DFT results

## TaNi4Al5 [P4/mmm, No. 123]
PBEsol results
N(E) within ~0.2 eV of E_F: 0.384 states/eV per atom
Voigt–Reuss–Hill shear modulus: 87.32 GPa
polycrystalline Young's modulus (Hill): 224.1 GPa
elastic constant C11: 268.8 GPa
elastic constant C12: 114.8 GPa
elastic constant C13: 140.6 GPa

## NaTlZnS2 [C2/m, No. 12]
r²SCAN results
lowest optical phonon frequency at Γ (imaginary shown as negative): 30.39 cm^-1
average ε_∞: 5.315
mean long-wavelength refractive index: 2.305